Calculated properties

Formula & Symmetry & Case & Functional & Specific surface energy [J m⁻²] \\
\hline
NaCdBi & Pnma & (0 1 2) surface & r2SCAN+rVV10 & 0.5 \\